DFT results

AlN(0001) slab with its topmost Al atoms present as 75% Al–OH and 25% Al–H2O, band of the O-H stretch of hydrogen-bonded OH bonded to Al (one mode per cell), 1.0 nm² cell by rev-vdW-DF2 (remark: the slab has an unscreened polarization field) → vibrational frequency in the harmonic approximation 3528 cm^-1
Si-I, C-Zn pair (CSi–ZnSi), charge -1, Cs but nearly C3v symmetry by RPBE at r2SCAN's lattice → average C–Si bond length (3 bonds of the defect C, 64-site supercell, single k-point) 1.956 angstrom
gas-phase dissociative electron attachment e⁻ + TiCl(OMe) → Ti(OMe) + Cl⁻ by PBE0-D3(BJ)//ωB97X-D3(BJ) (remark: not checked against measurements; a ground state's spin is unsure) → 0 K thermochemical limit for the reaction 1.69 eV
amorphous mixed oxide of indium, gallium and zinc in the atomic proportions 4:1:1, Ga atom (bonded to 4 O; 3.00 Å from the defect) at interstitial H (charge -1; as H on metal; nearest metals In at 1.8 Å, In at 2.0 Å, In at 2.9 Å, In at 3.0 Å and Ga at 3.0 Å) by DFT-r2SCAN (remark: not checked against measurements; a learned potential made the glass; usually not the lowest form at this charge; without the cell's charged background, about 0.2 eV higher per unit of positive charge; with the core hole its sign may differ) → initial-state contribution to the Ga 1s binding energy shift from the average over Ga atoms in the defect-free film -0.13 eV, initial-state Ga 1s core-level binding energy shift relative to the same atom in the defect-free structure -0.02 eV
amorphous InGaO_x (In/Ga = 2/1), O atom (bonded to 3 In; 2.70 Å from the defect) at an O vacancy holding one H (charge +1; as H on metal; the missing O was bonded to 2 In and 1 Ga; nearest metals In at 2.0 Å, In at 2.1 Å, Ga at 2.8 Å, In at 3.1 Å and Ga at 3.2 Å) by DFT-r2SCAN (remark: such values missed their lab check; a learned potential made the glass; includes a lasting rearrangement of the glass) → ¹⁷O quadrupole coupling C_Q (eQV_zz/h) 5.18 MHz, asymmetry parameter of the nuclear quadrupole interaction 0.21
the gas-phase dissociation GaMe2(CH2tBu)⁺ → GaMe2 + CH2tBu⁺ (rearranged) by ωB97M-V//ωB97X-D3(BJ) (remark: not checked against measurements) → energy change on dissociation at 0 K 1.47 eV
reaction AlH(Me-amd)* → Al(Me-amd)* + H* on Al/Ir-terminated IrAl(110), Me-amd: N,N'-dimethylacetamidinate by harmonic transition-state theory on RPBE//rev-vdW-DF2 → base-10 logarithm of the per-site reverse rate constant in s⁻¹ at 300 °C and unit coverages 11.4
amorphous In-Ga-Zn oxide (In:Ga:Zn = 10:1:1), In atom (bonded to 5 O; to 4 O without the defect; 3.19 Å from the defect) at an O vacancy (charge 0; the missing O was bonded to 3 In; nearest metals In at 1.4 Å, In at 2.1 Å, In at 2.2 Å, In at 3.2 Å and In at 3.6 Å) by DFT-r2SCAN (remark: not checked against measurements; a learned potential made the glass; with the core hole its sign may differ) → initial-state contribution to the In 1s binding energy shift from the average over In atoms in the defect-free film -0.23 eV, initial-state In 1s core-level binding energy shift relative to the same atom in the defect-free structure -0.15 eV
a free-standing (101) film of 8 cation layers cut from tetragonal (P42/nmc) HfO2, indexed on a 3.6 × 3.6 × 5.2 Å cell, bare by r2SCAN+rVV10 (remark: not checked against measurements; the k-mesh can miss a band edge) → Eea relative to the bulk conduction-band edge (mean of both sides) 2.46 eV
uncovered (111) face of iridium, O atom (bonded to Mo, and to Ir of the surface) of intact adsorbed MoOCl4, coverage 0.98 per nm² by RPBE ΔSCF on r2SCAN+rVV10 geometries (remark: not checked against measurements; partly dissociated, with a bond stretched by over 18%; at best metastable, as a reacted form is lower) → O 1s BE shift (after adding the work function of the surface without adsorbates, reference: O attached to Mo in MoOCl4 vapor) -3.39 eV
trimethyl(pyrrolidino)silane adsorbed on β-Si3N4(0001) with 6.0 NH2 and 6.0 NH per nm², coverage 0.67 per nm², intact by r2SCAN+rVV10 (remark: not checked against measurements) → binding energy to the surface (negative if bound) -0.67 eV
single-silanol-terminated (101) surface of α-cristobalite SiO2 with a hydroxyl density of 4.9 nm⁻², etch step (*O)3Si(CH3) + HCl(g) → (*O)2SiCl(CH3) + *OH (HCl breaking the Si-O back bond), 1.63 nm² cell by r2SCAN+rVV10 → length of the newly formed Si–Cl bond in the product 2.09 angstrom, length of the newly formed O–H bond in the product 0.96 angstrom
bare Mo(110), reaction [C5H4N]* + Ru(EtCp)2 → EtCp* + [C5H4N]Ru(EtCp)* (Ru(EtCp)2 = bis(ethylcyclopentadienyl)ruthenium) at a full inhibitor layer of pyridine (bound by pyridine → C5H4N* + ½ H2; 4.6 per nm²), less one molecule per cell,, 1.54 nm² cell, gas at 10 Pa by transition-state theory on optB88-vdW//r2SCAN+rVV10 (remark: not checked against measurements; from a constrained structure, not a true saddle; the final products' energy is unknown; with estimated vibrations) → log10(r_net / s⁻¹) per site at 150 °C, competing reactions neglected -33.5, log10(r_net / s⁻¹) per site at 250 °C, competing reactions neglected -27.4, log10(r_net / s⁻¹) per site at 350 °C, competing reactions neglected -23.2
amorphous InGaZnO4 of low density (5.53 g/cm³), Zn atom (bonded to 4 O; 3.62 Å from the defect) at interstitial H (charge -1; as H on metal; nearest metals In at 1.9 Å, In at 2.0 Å, Zn at 2.2 Å, Ga at 3.2 Å and Zn at 3.3 Å) by DFT-r2SCAN (remark: not checked against measurements; a learned potential made the glass; usually not the lowest form at this charge; without the cell's charged background, about 0.2 eV higher per unit of positive charge; with the core hole its sign may differ) → initial-state contribution to the Zn 1s binding energy shift from the average over Zn atoms in the defect-free film 0.33 eV, initial-state Zn 1s core-level binding energy shift relative to the same atom in the defect-free structure -0.01 eV
bare Rh(111), Al atom (in AlCl2; bonded to 2 Cl, and to 3 Rh of the surface) of the adsorbed product of the step AlCl3 → AlCl2* + Cl*, coverage 1.01 per nm² by RPBE ΔSCF on r2SCAN+rVV10 geometries (remark: not checked against measurements; the product may have lower forms) → ΔEB(Al 2p3/2) relative to Al bound to 3 Cl in AlCl3(g), with the adsorbate-free work function φ added to the Fermi-referenced EB -4.40 eV
amorphous InZnO_x (In/Zn = 2/1), Zn atom (bonded to 4 O at 1.91 to 2.07 Å), defect-free, quenched sample 2 by r2SCAN with semicore states (remark: such values missed their lab check; a learned potential made the glass; the sign means little, as η is near 1) → C_Q(⁶⁷Zn) 28.7 MHz
neutral Ga atom interacting with a neutral Rb atom in vacuum, lowest electronic state found, head-on collision, by centre-of-mass energy by scalar-relativistic PBE0 (remark: not checked against measurements) → turning-point distance for a collision energy of 1 eV 2.330 angstrom, turning-point distance for a collision energy of 3 eV 2.058 angstrom, turning-point distance for a collision energy of 10 eV 1.704 angstrom, turning-point distance for a collision energy of 30 eV 1.390 angstrom, turning-point distance for a collision energy of 100 eV 1.074 angstrom, turning-point distance for a collision energy of 300 eV 0.823 angstrom
third transition state in the aqueous cleavage of the Si-O bond of Si(OSiH3)2(OH)-OSiH3 (a cluster model of SiO2) by HF with H3PO4, 3 further explicit waters, etchant at 1 mol/L, its parts already together, associative path; at this point: Si-O breaks by B3LYP-D4/C-PCM → Si–O distance to the leaving group 2.274 angstrom, magnitude of the unstable-mode frequency 122 cm^-1
the reaction H2O* + I* → HI* + OH* on Si-terminated CoSi2(111) by r2SCAN+rVV10//rev-vdW-DF2 (remark: not checked against measurements) → reaction energy with each species adsorbed separately 0.89 eV
MoCl3 adsorbed on the Si-terminated (10-11) surface of hexagonal MoSi2 by RPBE//rev-vdW-DF2 (remark: the same calculation in rev-vdW-DF2 missed its lab check; the surface itself rearranges; some starts fell apart, so it may be short-lived) → ΔE_ads (negative for stable adsorption) -2.06 eV, E_form (ref. Mo(s), HCl(g), H2(g)) -1.49 eV
CH2 on Ni(111) by rev-vdW-DF2 → total net Bader charge summed over the adsorbate atoms -0.38 e, work function shift on adsorption at 1 adsorbate per 0.85 nm² -0.31 eV, ω_max of the adsorbate (harmonic) 2961 cm^-1
MgO in Fm-3m, Rh on Mg's site by r2SCAN with HSE06 band edges (remark: such peaks were too low in GaN) → vertical emission energy for radiative hole capture by the 0 state 2.36 eV
amorphous In-Ga oxide (In:Ga = 1:5), Ga atom (bonded to 4 O; 3.60 Å from the defect) at an O vacancy (charge 0; the missing O was bonded to 3 Ga; nearest metals Ga at 1.4 Å, Ga at 1.5 Å, Ga at 2.3 Å, Ga at 2.7 Å and Ga at 3.4 Å) by DFT-r2SCAN (remark: not checked against measurements; a learned potential made the glass; includes a lasting rearrangement of the glass; with the core hole its sign may differ) → initial-state contribution to the Ga 1s binding energy shift from the average over Ga atoms in the defect-free film 0.10 eV, initial-state Ga 1s core-level binding energy shift relative to the same atom in the defect-free structure 0.31 eV
bare Ru(0001), N atom (bonded to 3 C, and to Ru of the surface) of intact adsorbed NEt3, coverage 0.99 per nm² by RPBE ΔSCF on r2SCAN+rVV10 geometries (remark: its lab check passed, but had no case like this) → binding energy Eb of the nitrogen 1s level with respect to the Fermi energy after calibration to one experimental line 399.89 eV